Simulation summary

According to r2SCAN with half a core hole, an O atom (neighbours Zn at 1.85 Å (which has 4 O), Zn at 1.87 Å (4 O), Zn at 1.89 Å (4 O)) in a-InZnO (In:Zn = 1:3) (pristine, quenched model 6, 1 eV broadening, energies calibrated against the measured ZnO peak) (remark: not checked against measurements; a learned potential made the glass) has an O K-edge XANES peak height (absolute cross section, peak 1 of 3) of 0.99 Mb, an O K-edge XANES peak height (absolute cross section, 2nd of 3 peaks) of 0.84 Mb and an O K-edge absorption cross section at the 3rd of 3 peaks of 0.67 Mb. At the r2SCAN+rVV10//rev-vdW-DF2 level, IrF6(ads) → IrF5(ads) + F(ads) on Si-terminated IrSi(011), axes b < a < c, at an Si precoverage of 7.6 nm⁻² (simulation cell of 1.57 nm² in the surface plane) (remark: the same calculation in rev-vdW-DF2 missed its lab check on clean surfaces' barriers; the surface itself rearranges; the clean surface's value is doubtful; further bonds break past the saddle; it binds differently on the clean surface) shows a ΔEa,app (covered − clean), with gas-phase reference states of -1.71 eV. At the r2SCAN+rVV10 level, B2H6 adsorbed on bare Pd(111) (coverage 0.95 per nm², intact) (remark: at best metastable, as a reacted form is lower in r2SCAN+rVV10) shows an E_def(surface) of 0.07 eV, a ΔE_def of the adsorbate of 0.42 eV, an interaction energy between the distorted adsorbate and distorted surface of -1.40 eV and a change in nonlocal dispersion energy on adsorption of -0.34 eV. At the r2SCAN+rVV10//rev-vdW-DF2 level, CH3NH2(a) → CH2NH2(a) + H(a) on Ti5Si3(0001)-Si/Ti (remark: not checked against measurements; run without spin, with rev-vdW-DF2's change with spin added; the program warned about an electronic state) shows a reaction energy relative to isolated adsorbed species, without coadsorbate interactions of -1.90 eV. According to HSE, substitutional Bi on the In site (BiIn) in InSb has a minimum Bi–Sb interatomic distance in charge state 0 of 2.96 Å and a bismuth displacement from the lattice site in the 0 charge state of 0.20 Å. According to PBEsol ΔSCF on r2SCAN+rVV10 geometries, an O atom (bonded to C and Al, and to Si of the surface) of intact adsorbed AlMe2(OiPr) on fluorine-terminated (101) surface of α-cristobalite SiO2 with 4.9 F atoms/nm² (areal coverage of 0.61 per square nanometer) (remark: not checked against measurements) has a shift in oxygen 1s binding energy from that of oxygen bonded to carbon and aluminum in dimethylaluminium isopropoxide vapour of 2.64 eV. According to harmonic transition-state theory on RPBE//rev-vdW-DF2, the reaction Al(CH3)3* + NiCl2* → Al(CH3)3Cl* + NiCl* on Al-terminated NiAl(100) (remark: only an estimate, as no saddle converged; further bonds break past the saddle) has a log10 of the forward rate constant in site⁻¹ s⁻¹ at 200 °C and unit coverages of 9.7, a log10 of the forward rate constant in site⁻¹ s⁻¹ at 300 °C and unit coverages of 10.3 and a log10 of the forward rate constant in site⁻¹ s⁻¹ at 400 °C and unit coverages of 10.7. According to r2SCAN+rVV10, a shorted capacitor of polar (Pca21) HfO2 (001) between Zr-ended ZrN(111) electrodes (8 cation planes thick, rock-salt ZrN strained to fit the film, abrupt single-domain model, polarization counted from cubic fluorite) (remark: not checked against measurements; the electrode is strained by up to 6.9%) has a normal component of the electric field within the film (negative if directed against the polarisation) of -2.8 MV/cm. At the LAK on r2SCAN geometries level, an O atom (bonded to 4 Zn; 3.17 Å from the defect) at interstitial H (charge -1; as a hydroxyl; nearest metals Zn at 2.5 Å, Ga at 2.5 Å, Zn at 2.6 Å, Zn at 2.7 Å and Zn at 3.0 Å) in amorphous Ga-Zn oxide (Ga:Zn = 1:2) (remark: such values missed their lab check; a learned potential made the glass; metals trap two of the electrons, and in HSE06 such forms are almost never as stable as charge +1; includes a lasting rearrangement of the glass) shows a C_Q(¹⁷O) of 1.87 MHz. At the DD-PBE0 on HSE06 geometries level, the F–Se complex (F_{i}–Se_{Si}) in Si (charge 0, spin 1/2, about Cs symmetry, nucleus: Si with 4 Si at 2.36 Å, 4.46 Å from the atom with the most spin, mean of 6 alike) (remark: probably depends on the cell's size; sensitive to the k-mesh) shows a spin-up minus spin-down electron count in the atom's Voronoi cell of 0.003 electrons. At the HSE06 on r2SCAN+rVV10 geometries level, sphalerite-structure BeO:Zn (16.7 at.% of cations) (σ = 0, single SQS configuration, Be40Zn8O48) (remark: not checked against measurements) shows a ΔE_VBM with respect to the wurtzite phase (aligned at anion sites) of -0.07 eV and a ΔCBM vs. wurtzite, anion alignment of -0.31 eV. At the binary-encounter-Bethe (BEB) theory on G0W0 levels//ωB97X-D3(BJ) level, gaseous BCl3(OMe2) (name: trichloro(dimethyl ether)boron) (remark: not checked against measurements) shows an electron energy at the ionization cross section maximum of 72 eV. According to HSE, an interstitial H atom (H_{i}) in cubic Y2O3 (spin-polarized, total moment 1 μB at charge state 0 and 0 μB at charge state -1, not the lowest-energy structure but a metastable one at charge state 0) (remark: one charge is never the lowest (negative U); such energies were too low in their lab check) has a photon energy of vertical emission on electron capture at charge 0, if radiative of 2.37 eV and a vertical photoionization energy for electron emission from charge state -1 of 5.12 eV. At the optB88-vdW on rev-vdW-DF2 geometries level, an ordered monolayer of the amine C10H6F17N (R-NH2 → RNH2*, R = 1H,1H,2H,2H-perfluorodecyl) on bare (110)-oriented RuAl surface (2.66 molecules/nm², 1 per cell) (remark: not checked against measurements; r2SCAN+rVV10's magnetism here may be an artefact; noisy by about 0.05 eV) shows a work function of the bare surface of 4.91 eV. At the LAK on r2SCAN geometries level, an In atom (bonded to 6 O; 2.71 Å from the defect) at two interstitial H from a split H2 (charge 0; as one H on metal and a hydroxyl; the metals nearest to either H are Zn at 1.6 Å, Zn at 2.4 Å, In at 2.5 Å, Zn at 2.6 Å and In at 2.7 Å) in a-InZnO (In:Zn = 2:1) (remark: such values missed their lab check, which had only other elements; a learned potential made the glass) shows a QCC C_Q for In-115 of -203 MHz. According to HSE06 on r2SCAN geometries, an O atom (bonded to 3 In and 1 Ga at 2.12 to 2.21 Å) in a-InGaO (In:Ga = 3:1) (undefected host, quenched structure no. 6) (remark: such values missed their lab check; a learned potential made the glass) has a C_Q(¹⁷O) of -3.56 MHz. According to HSE, a C atom (bonded to 2 H at 1.08 to 1.10 Å and 2 Si at 1.94 to 1.98 Å; bonded to the added H; 0.7 Å into the amorphous SiO2 from the interface at the Si face (0001) of 4H-SiC) at interstitial H (charge 0; spin moment 1 μB; 1.1 Å into the amorphous SiO2 from the interface at the Si face (0001) of 4H-SiC) in a stack of 4H-SiC substrate with its polar faces covered by nitrided SiO2 (remark: one small model of the interface) has a ground-state intrinsic atomic orbital (IAO) charge on the carbon atom of -0.81 e. According to LDA on r2SCAN+rVV10 geometries, Ti dopant on the Al sublattice at the (10-10)-plane 180° domain wall in wurtzite AlN (zigzag IDB* wall, defect charge q = +1, A_wall = 185 Å² per defect, flat-wall switching path) (remark: not checked against measurements; uncorrected for its images' field, which can attract the wall) has a domain-wall step barrier through the defect, easier direction of 5.329 eV, a barrier to the wall stepping through the defect in the less favourable direction of 5.355 eV, a highest overall energy barrier for domain-wall motion past the defect in the easier direction of 5.861 eV and a highest overall energy barrier for domain-wall motion past the defect in the harder direction of 5.861 eV. At the transition-state theory on rev-vdW-DF2//r2SCAN+rVV10 level, the reaction In(CH3)3(g) + H* → In(CH3)2* + CH4(g) (exchange with a surface group; the molecule's C atom bonds to the surface group's H atom, and the rest of the molecule stays on the surface) at a surface In atom on H-covered InN(0001) (H on three top atoms in four, 1.30 nm² cell) (remark: not checked against measurements; a carrier lies partly on the slab's underside; other bonds change too) shows a base-10 logarithm of the per-site rate (s⁻¹, per free site) of barrier crossing from the gas at 1 Torr and 400 °C of -1.3, a base-10 logarithm of the per-site rate (s⁻¹, per free site) of barrier crossing from the gas at 1 Torr and 550 °C of -1.1 and a base-10 logarithm of the per-site rate (s⁻¹, per free site) of barrier crossing from the gas at 1 Torr and 700 °C of -0.9. At the r²SCAN level, theta-phase CuAl2, (112)[1-10] symmetric tilt GB, Mg on Cu site (0.83 nm² per solute atom) (remark: not checked against measurements) shows a segregation energy at the most stable site, relative to a substitutional site in bulk CuAl2 (negative = favorable segregation) of -1.01 eV. At the HSE06 on r2SCAN geometries level, an O atom (bonded to 1 In and 2 Ga at 1.82 to 2.16 Å) in a-InGaO (In:Ga = 1:1) (undefected host, quenched structure no. 5) (remark: such values missed their lab check; a learned potential made the glass) shows a C_Q(¹⁷O) of 3.72 MHz. According to PBEsol on r2SCAN geometries, Rh migration by the vacancy mechanism in HfC (Fm-3m) (on C's site, paired with a vacancy of C) (remark: the same calculation in r2SCAN missed its lab check) has an extrinsic diffusion activation energy (fixed vacancy concentration) of 2.70 eV. At the r2SCAN ΔSCF on r2SCAN+rVV10 geometries level, a surface O atom (bonded to H and In, and to Hf of the adsorbate; 0.5 Å above the adsorbate-free surface's top heavy atom) beside reacted Hf(NEtMe)4 (turned into C12H33HfN4 (with H from the slab, on O)) on hydroxylated bixbyite In2O3(111) substrate with 3.4 × 10¹⁴ bridging OH groups/cm² (areal coverage of 0.56 per square nanometer) (remark: its lab check passed, but had no case like this; other products may be lower) shows an EB(O 1s) (adsorbate-free surface E_vac = 0, calibrated to one experimental line) of 535.88 eV, an O 1s chemical shift referenced to the substrate's own O 1s line of 2.01 eV, an initial-state contribution to the O 1s core-level shift relative to the substrate peak of 0.94 eV and a final-state component of the O 1s CLS (referenced to the substrate line) of 1.07 eV. According to G0W0@ωB97X-D3(BJ)//ωB97X-D3(BJ), gaseous Ir(EtCp)(cod) (name: (1,5-cyclooctadiene)(ethylcyclopentadienyl)iridium) (remark: not checked against measurements) has a binding energy of the occupied level numbered 7 from the HOMO, degenerate sets counted once of 10.0 eV, a binding energy of the occupied level numbered 8 from the HOMO, degenerate sets counted once of 10.9 eV, a binding energy of the occupied level numbered 9 from the HOMO, degenerate sets counted once of 12.0 eV, a binding energy of the occupied level numbered 10 from the HOMO, degenerate sets counted once of 12.3 eV, a binding energy of the occupied level numbered 11 from the HOMO, degenerate sets counted once of 12.4 eV and a binding energy of the occupied level numbered 12 from the HOMO, degenerate sets counted once of 12.7 eV.